Simulation summary

- Sr4SbCl5 (space group Immm), same cell size and shape as Ba4SbCl5: r2SCANh calculated electronic band gap 2.39 eV
- Co2CuAgO4 (space group P-6m2): optB86b-vdW calculated electronic band gap 0.46 eV
- AlSrSi (space group Cmcm), same cell size and shape as CaAlSi: HISS calculated electronic band gap 0.00 eV [expt.: unstrained AlSrSi (phase not stated): band gap = 0 eV (a metal, no gap)]
- Sn6SiC (space group P3m1), ε_biax = +0.75% in the (0001) plane: LAK calculated electronic band gap 0.00 eV
- Ba4Zn (space group I4/m): vdW-DF3-opt1 calculated electronic band gap 0.00 eV
- AlGa2P2As (space group I-4m2), at 1 GPa: WC calculated electronic band gap 1.39 eV
- lithium hexahydridoplatinate(IV) (space group Fm-3m), ε_biax = +3.6% in the (001) plane: LDA calculated electronic band gap 2.22 eV
- zircon-type titanium orthosilicate: HSE06 calculated electronic band gap 4.36 eV